DFT results

rocksalt PbTe (Fm$\bar{3}$m) by optB88-vdW -> TO phonon at Γ 31.7 cm⁻¹ [expt.: zone-centre TO phonon 31 cm⁻¹ (NaCl structure)]
rocksalt SYb (Fm$\bar{3}$m) by rVV10 -> TO phonon at Γ 217 cm⁻¹ [expt.: zone-centre TO phonon 199 cm⁻¹ (IR)]
zincblende AlP (F$\bar{4}$3m) by OFR2 -> TO phonon at Γ 435 cm⁻¹ [expt.: zone-centre TO phonon 54.5 meV, or 440 cm⁻¹ (zincblende)]
CaF2 (Fm-3m) by HSE06 -> TO phonon at Γ 245 cm⁻¹ [expt.: zone-centre TO phonon 266 cm⁻¹ (fluorite, F1u mode, infrared)]
galena (PbS) (Fm$\bar{3}$m) by PET-MAD, harmonic, on a structure that the potential relaxed and DFT didn't -> TO phonon at Γ 73.5 cm⁻¹ [expt.: zone-centre TO phonon 8.2 meV, or 66.1 cm⁻¹ (far-infrared reflection)]
KI (Fm-3m) by PBE+D3 -> TO phonon at Γ 105 cm⁻¹ [expt.: zone-centre TO phonon 101 cm⁻¹ (rock-salt, single crystal, from assignment of second-order Raman spectra)]
cubic perovskite BaO$_3$Zr by vdW-DF-cx (remark: the highest polar mode's) -> TO phonon at Γ 511 cm⁻¹
ferroelectric NNaO$_2$ by B3LYP (remark: the highest polar mode's) -> TO phonon at Γ 1386 cm⁻¹
zinc-blende GaN (F-43m) by PBE+D3 -> TO phonon at Γ 533 cm⁻¹ [expt.: zone-centre TO phonon 554 cm⁻¹ (zincblende, Raman)]
rock-salt SrS (Fm-3m) by vdW-DF2 -> TO phonon at Γ 173 cm⁻¹ [expt.: zone-centre TO phonon 185 cm⁻¹]
chalcopyrite CuGaS$_2$ by B3LYP (remark: the highest polar mode's) -> TO phonon at Γ 344 cm⁻¹
chalcopyrite P$_2$SnZn (I$\bar{4}$2d) by PBE (remark: the highest polar mode's) -> TO phonon at Γ 337 cm⁻¹
scheelite-type BaMoO$_4$ by revPBE (remark: the highest polar mode's) -> TO phonon at Γ 780 cm⁻¹
ZB AsGa by B3LYP -> TO phonon at Γ 256 cm⁻¹ [expt.: zone-centre TO phonon 269 cm⁻¹ (300 K, Raman)]
nantokite (ClCu) by PBEsol -> TO phonon at Γ 168 cm⁻¹ [expt.: zone-centre TO phonon 172 cm⁻¹ (zincblende)]
CsCl-type BrTl by r²SCANh -> TO phonon at Γ 33.0 cm⁻¹ [expt.: zone-centre TO phonon 43 cm⁻¹ (infrared reflectivity oscillator fit)]
Si-I by optB86b-vdW -> TO phonon at Γ 506 cm⁻¹, LO phonon at Γ 506 cm⁻¹ [expt.: zone-centre TO phonon 508 cm⁻¹ (diamond, 300 K, Raman), zone-centre LO phonon 508 cm⁻¹ (diamond, 290 K)]
cubic BaF$_2$ by rev-vdW-DF2 -> TO phonon at Γ 181 cm⁻¹ [expt.: zone-centre TO phonon 181 cm⁻¹ (fluorite, far-IR reflectance)]
TlCl (Pm-3m) by r²SCAN+rVV10 -> TO phonon at Γ 61.2 cm⁻¹ [expt.: zone-centre TO phonon 63 cm⁻¹ (infrared reflectivity oscillator fit)]
α-ClCs by PBE0 -> TO phonon at Γ 81.2 cm⁻¹ [expt.: zone-centre TO phonon 100.9 cm⁻¹]
zinc-blende ZnSe (F-43m) by PBE0 -> TO phonon at Γ 203 cm⁻¹ [expt.: zone-centre TO phonon 206 cm⁻¹ (zincblende, 300 K)]
cassiterite (O$_2$Sn) by PBE0 (remark: the highest polar mode's) -> TO phonon at Γ 600 cm⁻¹
sulvanite Cu3VS4 (P-43m) by r²SCAN (remark: the highest polar mode's) -> TO phonon at Γ 450 cm⁻¹
rocksalt INa by BEEF-vdW -> TO phonon at Γ 110 cm⁻¹ [expt.: zone-centre TO phonon 117 cm⁻¹ (infrared reflectivity oscillator fit)]
Sc3CrO6 (R-3) by RPBE (remark: the highest polar mode's) -> TO phonon at Γ 586 cm⁻¹
CdCl2 (R-3m) by revPBE (remark: it relaxed far from the starting structure; the highest polar mode's) -> TO phonon at Γ 199 cm⁻¹
fluorite-type Cl$_2$Sr (Fm$\bar{3}$m) by B3LYP -> TO phonon at Γ 124 cm⁻¹ [expt.: zone-centre TO phonon 147 cm⁻¹ (fluorite)]
layered LiCoO₂ by HSE06 (remark: the highest polar mode's) -> TO phonon at Γ 632 cm⁻¹
LaVO4 (P21/c) by BLYP (remark: the highest polar mode's) -> TO phonon at Γ 834 cm⁻¹
Ge-I by optB88-vdW -> TO phonon at Γ 272 cm⁻¹, LO phonon at Γ 272 cm⁻¹ [expt.: zone-centre TO phonon 303 cm⁻¹ (diamond), zone-centre LO phonon 301 cm⁻¹ (diamond, 298 K)]
ilmenite NiTiO3 (R-3) by HSEsol (remark: the highest polar mode's) -> TO phonon at Γ 712 cm⁻¹
zinc-blende GaSb (F-43m) by PET-MAD, harmonic, on a structure that the potential relaxed and DFT didn't -> TO phonon at Γ 221 cm⁻¹ [expt.: zone-centre TO phonon 231 cm⁻¹ (zincblende, single crystal, 300 K, Raman scattering)]